DFT results

Compound  Space group  Method  Mean distance from Rb to its 7 nearest neighbours [Å]
orthorhombic Cd1 Cs1 F5 K1 Rb1  Imm2  r2SCAN meta-GGA  2.821